Formula & Case & Functional & Remark & Mean static electronic polarizability [Å³] \\
\hline
gaseous GeCl2(OEt) & name: dichloro(ethoxo)germanium & ωB97M-V without VV10//ωB97X-D3(BJ) & not checked against measurements & 13.5 \\
gaseous MoH(CO) & name: carbonylhydridomolybdenum & ωB97M-V without VV10//ωB97X-D3(BJ) & not checked against measurements & 11.0 \\